r²SCAN gives C3 Ce2 Mo2 (space group C2/m, #12) a CIE 1976 lightness of 74, a CIELAB a* of -1, a CIELAB b* (+ yellow, − blue) of 1 and a C* of 2. HSE predicts that Ag1 Au4 Y1 (space group P6/mmm, #191) has a calculated band gap E<sub>g</sub> of 0.0 eV. r²SCAN predicts that Bi3 In3 Y10 (space group P-62m, #189) has a worst-axis resistivity scaling figure of merit ρ<sub>0</sub> × λ of 84.7 ×10⁻¹⁶ Ω m² and a spin polarisation of the current of 28 %. r²SCAN gives Mg5 Pd1 (space group Pmma, #51) an average volume per atom of 20 A^3/atom. r2SCAN+rVV10 gives Bi1 Ga1 In2 S6 (space group C2/c, #15) an avg. Bader vol. (Bi) of 23.2 Å³, an avg. Bader vol. (In) of 17.6 Å³, an avg. Bader vol. (Ga) of 13.2 Å³ and an avg. Bader vol. (S) of 29.7 Å³. r²SCAN predicts that Cu1 Ga2 Sc1 (space group Cmcm, #63) has an unscreened plasma energy of the conduction electrons of 5.21 eV, a lowest principal unscreened plasma frequency of 2.96 eV, a lowest plasmon excitation energy of 14.22 eV, a solar absorptance α<sub>s</sub> (opaque) of 40 %, a daylight transmittance of a 10 nm film of 25 % and a width of the hyperbolic region of 0.00 eV. r²SCAN predicts that ordered MgIn<sub>0.8</sub>Ga<sub>0.2</sub> (space group P4/mmm, #123) has a 450 nm reflectance of 82 %, a 550 nm reflectance of 83 %, a 633 nm reflectance of 77 % and a 650 nm reflectance of 74 %. r²SCAN predicts that Au4 Ba2 Bi1 Ga3 (space group P-4m2, #115) has an average volume per atom of 25 A^3/atom.